Calculated properties

At the r²SCAN level, a sheet of SnS2 (+1.2% biaxial strain in its plane) shows a calculated minimum direct band gap of 2.200 eV.
According to SOGGA, orthorhombic Pb$_2$In$_2$O$_5$ (lead indium oxide) (space group Immm, no. 71) has a calculated minimum direct band gap of 0.934 eV.
According to GW (G0W0@HSE06), trigonal ordered Sb$_2$S$_{1.5}$SeTe$_{0.5}$ (space group P3m1, no. 156) (+1.5% uniaxial strain along [1-100]) has a calculated minimum direct band gap of 0.811 eV.
According to r²SCAN, monoclinic Sr$_6$TeS$_4$Se (space group C2/m, no. 12) (at 1 GPa) has a calculated minimum direct band gap of 2.833 eV.
At the GGA-PBEsol level, CoPS (space group P21/c) shows a calculated minimum direct band gap of 0.725 eV.
According to PBEsol+D3(BJ), triclinic In$_2$Si$_4$O$_{11}$ (space group P$\bar{1}$, no. 2) has a calculated minimum direct band gap of 2.403 eV.
At the HSE level, tetragonal Cs$_2$HAuCl$_6$ (space group I4/mmm, no. 139) shows a calculated minimum direct band gap of 2.931 eV.
At the r²SCAN level, orthorhombic Sc$_2$TiO$_5$ (scandium titanium oxide) (space group Cmcm, no. 63) (+2.4% biaxial strain in the (001) plane, other dimensions held) shows a calculated minimum direct band gap of 3.572 eV.
According to rVV10, CBr3F3Ge (space group C2/m) has a calculated minimum direct band gap of 2.797 eV.
According to r2SCAN+D3(BJ), monoclinic C$_{18}$H$_8$Se$_4$ (space group P2$_1$/c, no. 14) has a calculated minimum direct band gap of 1.870 eV.
At the r²SCAN level, monoclinic CaGa$_4$O$_7$ (calcium gallium oxide) (space group C2/c, no. 15) (+2.4% uniaxial strain along [100], other dimensions held) shows a calculated minimum direct band gap of 3.159 eV.
According to r2SCAN+D3(BJ), rhombohedral Bi$_3$SbS$_2$Te$_4$ (space group R3m, no. 160) has a calculated minimum direct band gap of 0.830 eV.
At the DD-r2SCANH level, C2H9N11O8 (space group C2/c) (at 1 GPa) shows a calculated minimum direct band gap of 6.342 eV.
According to HSE, cubic Tl$_2$SnCl$_6$ (thallium hexachlorostannate) (space group Fm$\bar{3}$m, no. 225) has a calculated minimum direct band gap of 3.759 eV.
At the HSE level, cubic LiPbBr$_3$ (lithium lead bromide) (space group Pm$\bar{3}$m, no. 221) shows a calculated minimum direct band gap of 2.230 eV, a hole effective mass m$_h$* harmonically averaged over directions of 0.157 m0, a Hill shear modulus of 6.45 GPa, a Young's modulus (Voigt–Reuss–Hill average) of 17.44 GPa, an elastic constant C$_{11}$ of 47.28 GPa and an elastic constant C$_{12}$ of 5.74 GPa.
According to AM05, orthorhombic Rb$_3$ReO$_4$ (rubidium rhenium oxide) (space group Imm2, no. 44) (-1.2% uniaxial strain along [001]) has a calculated minimum direct band gap of 1.796 eV.
At the HSE level, monoclinic CsHAs$_2$MoO$_9$ (space group P2$_1$/c, no. 14) shows a calculated minimum direct band gap of 5.025 eV, a Hill shear modulus of 9.61 GPa, a Young's modulus (Voigt–Reuss–Hill average) of 23.82 GPa, a Poisson's ratio (Hill) of 0.239, a v$_L$ (polycrystal) of 2.805 km/s and a S-wave velocity of the polycrystalline material of 1.642 km/s.
According to evGW0@r2SCAN, monoclinic CaNa$_2$I$_4$ (calcium sodium iodide) (space group C2/m, no. 12) has a calculated minimum direct band gap of 6.222 eV.
According to mBEEF, monoclinic CaWSe$_4$ (calcium tungsten selenide) (space group P2/c, no. 13) has a calculated minimum direct band gap of 0.560 eV.
At the PBE0 level, trigonal Hf$_4$SnS$_3$Se$_7$ (space group P3m1, no. 156) (+1.6% uniaxial strain along [1-100], other dimensions held) (remark: doubtful: the step to a band edge, which was taken from another method's bands, may not hold here) shows a calculated minimum direct band gap of 2.603 eV.
At the HSE06+D3(BJ) level, C8H6Se2 (space group P21/c) (at 1.5 GPa) shows a calculated minimum direct band gap of 3.246 eV.
According to HSE06@PBE, rhombohedral LiBiO$_3$ (lithium bismuthate) (space group R3c, no. 161) (on the lattice of LiNbO3) has a calculated minimum direct band gap of 2.284 eV. As measured, unstrained LiBiO3 (Pccn) has an optical gap of 1.8 eV (diffuse reflectance).
According to vdW-DF-cx, orthorhombic LiSbS$_2$ (space group Pnma, no. 62) (at 3 GPa) has a calculated minimum direct band gap of 1.633 eV.
At the HSE level, rhombohedral Hg$_2$Cd$_5$S$_4$Se$_3$ (space group R3m, no. 160) (on the lattice of Hg2Zn5S4Se3) shows a calculated minimum direct band gap of 1.155 eV.
According to HSEsol, InGa3P4 (space group P3m1) (-3% biaxial strain in the (10-10) plane) has a calculated minimum direct band gap of 1.291 eV.
According to r2SCANh, orthorhombic Al$_3$BAs$_3$Sb (space group Amm2, no. 38) has a calculated minimum direct band gap of 1.491 eV.
According to CAM-B3LYP, In2Ga4SeS5 (space group Cm) (+5.4% shear strain between [010] and [100]) has a calculated minimum direct band gap of 4.610 eV.
According to DD-r2SCANH, orthorhombic Ga$_2$PN (space group Pmc2$_1$, no. 26) has a calculated minimum direct band gap of 1.236 eV.
According to HSE, monoclinic SrMg$_3$SiN$_4$ (space group Cm, no. 8) has a calculated minimum direct band gap of 3.109 eV.
At the Hartree-Fock level, orthorhombic ordered K$_2$LiAl$_{0.5}$Ga$_{0.5}$P$_2$ (space group I222, no. 23) (+1.5% biaxial strain in the (001) plane, other dimensions held) shows a calculated minimum direct band gap of 7.984 eV.
According to GGA-PBEsol, monoclinic Li$_2$CuSbS$_4$ (space group Pc, no. 7) (+1% biaxial strain in the (001) plane) has a calculated minimum direct band gap of 0.902 eV.
At the GLLB-SC level, rhombohedral PbHfS$_3$ (lead hafnium sulfide) (space group R3m, no. 160) shows a calculated minimum direct band gap of 2.654 eV.